{"compound": "single O2 molecule in an interstitial position in low-density (5.53 g/cm³) amorphous InGaZnO4", "system": "Fermi energy at the conduction band edge, relative to gaseous O2", "method": "HSE06", "remark": "a learned potential made the glass; not checked against measurements, and a related check on crystals missed; without dispersion", "site-to-site spread (1σ) in formation energy next to voids for charge state 0 [eV]": 0.34, "site-to-site spread (1σ) in formation energy next to voids for charge state -1 [eV]": 0.32, "site-to-site spread (1σ) in formation energy next to voids for charge state -2 [eV]": 0.41}